Computed values

PBEsol run on CrVO4-type GaPO4 (Cmcm) finished: modulus of rigidity (Hill average) = 75.67 GPa, Hill Young's modulus EH = 185.8 GPa, Poisson's ratio (Voigt–Reuss–Hill average) = 0.228, longitudinal sound speed in the polycrystalline material = 6.992 km/s, speed of sound (shear waves, polycrystal) = 4.151 km/s
PBEsol run on rhombohedral ordered In0.4Ga0.6Sb0.2As0.8 (R3m, #160) finished: modulus of rigidity (Hill average) = 28.50 GPa, Hill Young's modulus EH = 73.34 GPa, stiffness matrix element C11 = 96.15 GPa, stiffness matrix element C12 = 39.42 GPa, stiffness matrix element C13 = 32.63 GPa, stiffness matrix element C33 = 114.7 GPa
PBEsol run on tetragonal Ga2WTi5 (I4/mmm, #139) finished: modulus of rigidity (Hill average) = 53.65 GPa, Hill Young's modulus EH = 143.0 GPa, stiffness matrix element C11 = 240.0 GPa, stiffness matrix element C12 = 76.89 GPa, stiffness matrix element C13 = 114.2 GPa, stiffness matrix element C33 = 191.3 GPa
MACE-MPA-0 (machine-learned potential) run on cubic AuNb6Ta (Pm-3, #200) finished: modulus of rigidity (Hill average) = 58.94 GPa, Hill Young's modulus EH = 158.3 GPa, stiffness matrix element C11 = 266.9 GPa, stiffness matrix element C12 = 118.2 GPa, stiffness matrix element C44 = 50.43 GPa, Poisson's ratio (Voigt–Reuss–Hill average) = 0.343
r2SCAN run on cubic ordered Na0.25Li0.75Br (Pm-3m, #221) finished: modulus of rigidity (Hill average) = 17.25 GPa, Hill Young's modulus EH = 42.50 GPa, maximum phonon frequency at Γ (simulation cell) = 213.2 cm⁻¹, mixing energy relative to NaBr and LiBr in the Fm-3m structure = 21.38 meV per atom, Poisson's ratio (Voigt–Reuss–Hill average) = 0.232, longitudinal sound speed in the polycrystalline material = 3.830 km/s
MACE-MPA-0 (machine-learned potential) run on cubic CuAuMg2 (Fm-3m, #225) finished: modulus of rigidity (Hill average) = 29.29 GPa, Hill Young's modulus EH = 77.36 GPa, stiffness matrix element C11 = 88.04 GPa, stiffness matrix element C12 = 63.77 GPa, stiffness matrix element C44 = 52.08 GPa, Poisson's ratio (Voigt–Reuss–Hill average) = 0.321
LDA run on monoclinic ordered BCl1.5I1.5 (Pm, #6) finished: modulus of rigidity (Hill average) = 3.20 GPa, Hill Young's modulus EH = 8.56 GPa, Poisson's ratio (Voigt–Reuss–Hill average) = 0.336
PBEsol run on tetragonal K5PS (P4/mmm, #123) finished: modulus of rigidity (Hill average) = 11.75 GPa, Hill Young's modulus EH = 29.24 GPa, stiffness matrix element C11 = 38.60 GPa, stiffness matrix element C12 = 6.38 GPa, stiffness matrix element C13 = 13.54 GPa
PET-OMAD-S (machine-learned potential) run on rhombohedral Mo3NbHf2 (R-3m, #166) finished: modulus of rigidity (Hill average) = 45.53 GPa, Hill Young's modulus EH = 125.4 GPa, stiffness matrix element C11 = 236.9 GPa, stiffness matrix element C12 = 139.4 GPa, stiffness matrix element C13 = 135.7 GPa, stiffness matrix element C33 = 233.6 GPa
PET-OMAD-S (machine-learned potential) run on cubic Ga2Sc6C (Fm-3m, #225) finished: modulus of rigidity (Hill average) = 53.43 GPa, Hill Young's modulus EH = 129.3 GPa, stiffness matrix element C11 = 132.7 GPa, stiffness matrix element C12 = 44.92 GPa, stiffness matrix element C44 = 60.92 GPa, Poisson's ratio (Voigt–Reuss–Hill average) = 0.210
PET-OMAD-S (machine-learned potential) run on tetragonal Pt3Nb (P4/mmm, #123) finished: modulus of rigidity (Hill average) = 91.61 GPa, Hill Young's modulus EH = 245.5 GPa, stiffness matrix element C11 = 411.7 GPa, stiffness matrix element C12 = 140.7 GPa, stiffness matrix element C13 = 202.7 GPa, stiffness matrix element C33 = 385.1 GPa
MACE-MPA-0 (machine-learned potential) run on monoclinic ordered AgGaSe0.5Te1.5 (C2, #5) finished: modulus of rigidity (Hill average) = 14.67 GPa, Hill Young's modulus EH = 39.07 GPa, Poisson's ratio (Voigt–Reuss–Hill average) = 0.331, longitudinal sound speed in the polycrystalline material = 3.219 km/s, speed of sound (shear waves, polycrystal) = 1.617 km/s, ΘD (elastic) = 173.3 K